Computed values

sodium aluminum molybdate (NaAlMo2O8) (#15) was studied in r2SCAN, where its energy separation ΔE to the next valence band equals 0.00 eV.
SrYAuTe3 (Pnma) was studied in r²SCAN+rVV10, where its energy separation ΔE to the next valence band equals 0.04 eV.
Within r²SCAN+rVV10, Sr2TbPaP4 (#10) is found to have an energy separation ΔE to the next valence band of 0.08 eV.
Na4Al3Ge3O12Cl sodalite was studied in r2SCAN, where its energy separation ΔE to the next valence band equals 0.00 eV.
pyroxene-type BiGaO3 was studied in r2SCAN, where its energy separation ΔE to the next valence band equals 0.09 eV.
Within r²SCAN+rVV10, Rb3Sr2PaSe6 (#12) is found to have an energy separation ΔE to the next valence band of 0.08 eV.
Within r2SCAN, Sr2(BO3)Br (P-3m1) is found to have an energy separation ΔE to the next valence band of 0.21 eV.
SrAlSbO5 (#15) was studied in r2SCAN, where its energy separation ΔE to the next valence band equals 0.21 eV.